Computed values

Calculations on the 24 Ga atoms in low-density amorphous InGaZnO$_4$ (4.75 g/cm³) (undefected host, quenched structure no. 8) with r²SCAN (remark: such values missed their lab check; a learned potential made the glass) yield a mean size of the quadrupole coupling C_Q of ⁷¹Ga (over all) of 17.6 MHz and a mean size of the quadrupole coupling C_Q of ⁷¹Ga (over the 23 bonded to 4 O) of 17.3 MHz.